DFT results

Q: What does r2SCAN+rVV10 give for a freestanding (111)-oriented Hf₀.₅Zr₀.₅O₂ thin film 5 cation layers thick, cut from the ferroelectric orthorhombic Pca2_1 phase (polar axis c, Hf and Zr in alternate planes, with 1 × (O replaced by 2 F) on each face per 45 Å² cell) (remark: not checked against measurements)?
A: The mean bond length of O bound to 4 cations (at the polarization's positive face) is 2.17 Å and the mean Bader charge of O bound to 4 cations (at the polarization's positive face) is -1.34 e.

Task: estimate the r2SCAN+rVV10 result for a free-standing (001) slab of monoclinic (P21/c) ZrO₂ with 6 cation layers (with 1 × (O replaced by 2 Cl) on each face per 27 Å² cell) (remark: not checked against measurements).
Answer: mean bond length of O bound to 4 cations (at the surface) 2.20 Å and mean Bader charge of O bound to 4 cations (at the surface) -1.34 e

Task: estimate the r2SCAN+rVV10 result for a free-standing (110) film of 6 cation layers cut from tetragonal (P42/nmc) HfO2 (indexed on a 3.6 × 3.6 × 5.2 Å cell, with 3 H2O taken up on each face per 26 Å² cell) (remark: not checked against measurements).
Answer: mean bond length of O bound to 4 cations (at the surface) 2.22 Å, mean Bader charge of O bound to 4 cations (at the surface) -1.33 e, mean bond length of OH bound to 2 cations (at the surface) 2.20 Å, mean Bader charge of OH bound to 2 cations (at the surface) -0.68 e and mean Bader charge of H2O bound to no cations (at the surface) -0.01 e